DFT results

Calculations on the Zr–vacancy complex (Zr_Hf–V_O) in monoclinic HfO2 (at the O site with 4 Hf neighbors (average distance 2.20 Å), spin moment 1 μB in the +1 charge state and 0 μB in the 0 charge state, with the +1 charge state in a metastable structure) with HSE06 (remark: the host also self-traps holes; such values missed their lab check) yield a PL FWHM (0 K, hole capture, initial charge 0) of 0.49 eV.